formula	space group	system	theory	result
CsLaSTe	R3m	(11-20) surface, 11.2 Å film	HSE	electron affinity 2.0 eV
TeOSe	P21/m	-	r2SCAN+D3(BJ)	volume 21 Å³ per atom
MoReS3Te	Pm	-	rVV10	formation energy -0.5 eV per atom
Ge3SiC	Cm	Al_Si defect (next to 1 C), 7.14% Al	HSE	density of states within about 0.4 eV of the Fermi level 0.046 states/eV per atom